Calculated properties

aqueous oxidation of the Si-Sb bond of SiH2(OH)-SbH2 (a cluster model of antimony-doped silicon) by H2SO5, 3 further explicit waters, etchant at 1 mol/L, its parts already together, one-step oxidation
functional: ωB97M-V/SMD//B3LYP-D4
remark: this method missed its lab check; a lower path may exist
gas-phase electronic energy component of the Gibbs free energy of activation at 25 °C: -17.9 kJ/mol
continuum solvation term of the activation Gibbs energy ΔG‡ at 25 °C: 44.0 kJ/mol
zero-point vibrational energy (ZPVE) contribution to the Gibbs energy of activation at 25 °C: -7.2 kJ/mol
thermal enthalpy contribution to the Gibbs free energy of activation at 25 °C: 1.7 kJ/mol
-TΔS term in the Gibbs free energy barrier at 25 °C: 46.9 kJ/mol

amorphous In-Ga mixed oxide with a molar In-to-Ga ratio of 2:1, O atom (bonded to 3 In and 1 Ga; 3.24 Å from the defect) at an O vacancy holding one H (charge -1; as H on metal; the missing O was bonded to 2 In and 1 Ga; nearest metals Ga at 1.8 Å, In at 2.0 Å, In at 2.4 Å, In at 3.4 Å and In at 3.5 Å)
functional: r2SCAN meta-GGA
remark: not checked against measurements; a learned potential made the glass; it may ionize in a larger cell; metals trap two of the electrons, and in HSE06 such forms are almost never as stable as charge +1; includes a lasting rearrangement of the glass; without the cell's charged background, about 0.2 eV higher per unit of positive charge; with the core hole its sign may differ
initial-state O 1s core-level binding energy shift relative to the O average in the defect-free film: 0.27 eV
initial-state ΔBE(O 1s) vs. the same atom without the defect: 0.13 eV